formula; space group; system; theory; result
orthorhombic Ti₂ZnO₄; No. 63; on the lattice of ZnAl2O4; DFT-r2SCAN; calculated energy gap 0.00 eV
orthorhombic Pb₂GeMgTe₄; No. 65; at 6 GPa; vdW-DF; calculated energy gap 0.00 eV
trigonal PbSrTeO₆; No. 149; -; MACE-MPA-0 (machine-learned potential); ΔE_f -1.70 eV atom⁻¹
orthorhombic In₅PAs₃Sb; No. 44; -; PET-OMAD-S (machine-learned potential); "shear modulus (VRH average) 23.95 GPa; E_Hill 62.38 GPa; Voigt-Reuss-Hill Poisson ratio ν_VRH 0.302; Vickers hardness (empirical model) 3.616 GPa; polycrystalline longitudinal sound velocity 3.929 km s⁻¹; isotropic aggregate V_S 2.091 km s⁻¹"